First-principles data

Sr2HfTiO6 [I4/m], -1.5% biaxial strain in the (001) plane, other dimensions held | PBEsol | mean in-plane stress, positive in tension -6.051 GPa
W3MoO12 [P4], -3.6% biaxial strain in the (100) plane, other dimensions held | PBEsol | mean in-plane stress, positive in tension -10.23 GPa